Calculated properties

crystal, space group, case, method, remark, result, observed
nickel orthosilicate spinel, -, "Cr on the Si site, 1 in every 4 substituted", r²SCAN, doubtful, maximum site-projected spin moment 1.828 μ_B, -
orthorhombic NiVO₄, Imma, -, r2SCAN+rVV10, -, maximum site-projected spin moment 0.880 μ_B, -
M'-type gadolinium tantalate, -, "(010) face, thickness t = 10.9 Å", HSE06, -, maximum site-projected spin moment 6.931 μ_B, -
MnSn4Te4Se, I4, -, r²SCAN, -, maximum site-projected spin moment 4.390 μ_B; formation energy referenced to the I4 phases of MnSn₄Te₅ and MnSn₄Se₅ -2.003 meV atom⁻¹, -
Mn2Sn3O8, C2/m, "(100) surface, 10.0 Å film", HSE12s, -, maximum site-projected spin moment 4.407 μ_B, -
Cu2MoO5, C2/m, -, r²SCAN, -, maximum site-projected spin moment 0.681 μ_B, -
ilmenite NiTiO3, R-3, -, WC, not the ground state, maximum site-projected spin moment 1.512 μ_B, "ordered moment = 2.3 μB (for Ni, neutron diffraction)"
trigonal BaCo₂F₆, P3̄1m, -, SOGGA, -, maximum site-projected spin moment 2.675 μ_B, -
monoclinic Ag₂Te₃Mo₃O₁₆, C2, "neutral O vacancy (site 3 of 8), 24 atoms/cell", r2SCANh, "doubtful: differences from other cells or methods may come from unequal k-meshes, smearings or other settings", maximum site-projected spin moment 0.529 μ_B, -
rhombohedral MgMn₂F₆, R3̄, "(0001) face, thickness t = 5.1 Å", r²SCAN, -, maximum site-projected spin moment 4.441 μ_B, -
tetragonal Rb₂NaMnF₆, I4/mmm, "(100) face, thickness t = 11.7 Å", HISS, -, maximum site-projected spin moment 3.482 μ_B, -
RbTiSe₂, -, "(001)-oriented slab, ≈8-Å-thick layer, indices in the ordered crystal's lattice basis", BLYP, -, maximum site-projected spin moment 0.858 μ_B, -